Computed values

1. CaCu9Sn4 [I4/mcm, no. 140]: r2SCAN meta-GGA single-crystal elastic constant C11 159 GPa, single-crystal elastic constant C12 101 GPa, single-crystal elastic constant C13 59.3 GPa, single-crystal elastic constant C33 191 GPa, single-crystal elastic constant C44 49.2 GPa, single-crystal elastic constant C66 58.8 GPa
2. LaPdGa3 [I4mm, no. 107]: r2SCAN meta-GGA single-crystal elastic constant C11 141 GPa, single-crystal elastic constant C12 49.5 GPa, single-crystal elastic constant C13 73.6 GPa, single-crystal elastic constant C33 139 GPa, single-crystal elastic constant C44 43.0 GPa, single-crystal elastic constant C66 39.4 GPa
3. Rh [P63/mmc]: r2SCAN meta-GGA single-crystal elastic constant C11 499 GPa, single-crystal elastic constant C12 181 GPa, single-crystal elastic constant C13 167 GPa, single-crystal elastic constant C33 516 GPa, single-crystal elastic constant C44 116 GPa
4. SrTiN2 [P4/nmm, no. 129]: r2SCAN meta-GGA single-crystal elastic constant C11 196 GPa, single-crystal elastic constant C12 162 GPa, single-crystal elastic constant C13 71.8 GPa, single-crystal elastic constant C33 194 GPa, single-crystal elastic constant C44 58.0 GPa, single-crystal elastic constant C66 135 GPa
5. C18H18Cl2F4N2Pd [P-1, no. 2]: r²SCAN+rVV10 single-crystal elastic constant C45 -5.4 GPa, single-crystal elastic constant C46 -1.9 GPa, single-crystal elastic constant C56 0.5 GPa
6. PrPt2B2C [I4/mmm, no. 139]: r2SCAN meta-GGA single-crystal elastic constant C11 290 GPa, single-crystal elastic constant C12 186 GPa, single-crystal elastic constant C13 142 GPa, single-crystal elastic constant C33 343 GPa, single-crystal elastic constant C44 74.1 GPa, single-crystal elastic constant C66 151 GPa
7. scandium digermanide [Cmcm, no. 63]: r2SCAN meta-GGA single-crystal elastic constant C11 162 GPa, single-crystal elastic constant C12 57.8 GPa, single-crystal elastic constant C13 61.9 GPa, single-crystal elastic constant C22 109 GPa, single-crystal elastic constant C23 47.1 GPa, single-crystal elastic constant C33 193 GPa
8. Mg2AuGa2 [C2/m, no. 12]: r2SCAN meta-GGA single-crystal elastic constant C11 123 GPa, single-crystal elastic constant C12 57.9 GPa, single-crystal elastic constant C13 55.3 GPa, single-crystal elastic constant C22 69.3 GPa, single-crystal elastic constant C23 74.8 GPa, single-crystal elastic constant C33 82.5 GPa